Computed values

With r²SCAN, we obtain for Mg5Ag6 (space group Immm) an average Bader charge of Mg of 1.53 e and an average Bader charge of Ag of -1.28 e.
With r2SCAN+rVV10, we obtain for cadmium telluride (space group I4/m) an average Bader charge of Cd of 0.62 e and an average Bader charge of Te of -0.62 e.
Calculations on NiTi4(PO4)6 (space group R-3) with r2SCAN+U yield an average Bader charge of Ni of 1.45 e, an average Bader charge of Ti of 2.51 e, an average Bader charge of P of 3.91 e and an average Bader charge of O of -1.46 e.
Calculations on Cu3AmS3 (space group P-31m) with r²SCAN yield an average Bader charge of Cu of 0.50 e, an average Bader charge of Am of 1.56 e and an average Bader charge of S of -1.02 e.
Calculations on CaAu2F8 (space group I422) with r²SCAN yield an average Bader charge of Ca of 1.73 e, an average Bader charge of Au of 1.57 e and an average Bader charge of F of -0.61 e.
With r2SCAN+rVV10, we obtain for C16H12Cl2HgN4O2 (space group P-1) an average Bader charge of Hg of 0.92 e, an average Bader charge of C of 0.37 e, an average Bader charge of O of -1.24 e, an average Bader charge of N of -1.32 e, an average Bader charge of H of 0.16 e and an average Bader charge of Cl of -0.49 e.
Calculations on Pd5Zn6 (space group Immm) with r²SCAN yield an average Bader charge of Pd of -0.53 e and an average Bader charge of Zn of 0.44 e.
With r²SCAN, we obtain for Fe5Co3 (space group C2) an average Bader charge of Fe of 0.13 e and an average Bader charge of Co of -0.22 e.
With r2SCAN+rVV10, we obtain for AgAlBr4 (space group P-42c) an average Bader charge of Ag of 0.49 e, an average Bader charge of Al of 2.36 e and an average Bader charge of Br of -0.71 e.
With r2SCAN+rVV10, we obtain for BaZnSb2 (space group Pnma) an average Bader charge of Ba of 1.28 e, an average Bader charge of Zn of 0.29 e and an average Bader charge of Sb of -0.79 e.
With r²SCAN, we obtain for LaFe4Sn6 (space group I-42m) an average Bader charge of La of 1.41 e, an average Bader charge of Fe of -0.02 e and an average Bader charge of Sn of -0.22 e.
With r²SCAN, we obtain for CaGaSi (space group P-6m2) an average Bader charge of Ca of 1.37 e, an average Bader charge of Ga of -0.52 e and an average Bader charge of Si of -0.86 e.